With r²SCAN, we obtain for FeNi3 (I4/mmm) a D(E) averaged from about 0.2 eV below to about 0.2 eV above E$_F$ of 0.856 states/eV per atom, a Fermi velocity averaged over the Fermi surface of 2.802 10⁵ m/s, a near-E$_F$ spin polarization of -68.00 % and a maximum local spin moment of 3.135 Bohr magnetons. In experiments on FeNi3 (Cu3Au type, Pm-3m), the ordered moment is 2.97 μB (for Fe, ordered, neutron diffraction). Calculations on Ti$_2$W$_3$ (R$\bar{3}$m) with optB88-vdW yield an average volume per atom of 16 Å3/atom. Calculations on In2NP (Pmc21) with r²SCAN yield an average volume per atom of 20 Å3/atom. Calculations on Ba2SrCaSe4 (P2/m) with PET-MAD-S 1.6+D3(BJ) (machine-learned potential) yield a bulk elastic modulus of 45 GPa. With r²SCAN, we obtain for Y3PdCd2 (P4/mmm) a D(E) averaged from about 0.2 eV below to about 0.2 eV above E$_F$ of 0.692 states/eV per atom. Calculations on HgInAlTe$_4$ (I$\bar{4}$) with DD-RSH-CAM yield a calculated minimum direct energy gap of 1.650 eV. Calculations on Sr$_2$Ag$_8$ZnHg (P$\bar{6}$m2) with r²SCAN yield a formation energy of -0.2 eV atom⁻¹. With PBEsol, we obtain for ordered Na$_{0.5}$Li$_{0.5}$O (P$\bar{6}$m2) a m$_e$* of 0.66 m0. Calculations on LiTiZnGa (Pmmm) (using the MgTiZnGa cell parameters) with mBEEF yield a D(E) averaged from about 0.2 eV below to about 0.2 eV above E$_F$ of 0.572 states/eV per atom and a Fermi velocity averaged over the Fermi surface of 3.870 10⁵ m/s. Calculations on YZrCu (P4/nmm) with PBEsol yield a formation energy of -0.1 eV atom⁻¹. Calculations on RbCuSe (P6$_3$/mmc) with HSE12 yield a calculated band-gap energy of 1.7 eV. Calculations on KNaAg$_2$Se$_2$ (P$\bar{3}$m1) with PBEsol yield a formation energy of -0.6 eV atom⁻¹. Calculations on Ti5C2N3 (P-6m2) with PBEsol (remark: without LO-TO splitting) yield a highest Γ-point phonon frequency of 670 1/cm. With optB86b-vdW, we obtain for TaW3Mo3Al (R3) a D(E) averaged from about 0.2 eV below to about 0.2 eV above E$_F$ of 0.777 states/eV per atom. Calculations on Ti3In2Al (P4/mmm) (on the lattice of Sc3In2Al) with rev-vdW-DF2 yield a D(E) averaged from about 0.2 eV below to about 0.2 eV above E$_F$ of 1.093 states/eV per atom. Calculations on InAl$_5$P$_6$ (R3) (using the InGa$_5$P$_6$ cell parameters) with r²SCAN yield a calculated band-gap energy of 2.2 eV.